Computed values

| compound | space group | theory | ΔEf [eV per atom] |
|---|---|---|---|
| K2Zn2O3 | #14 | DFT-r2SCAN | -1.55 |
| α-LaSc3(BO3)4 | - | DFT-r2SCAN | -3.30 |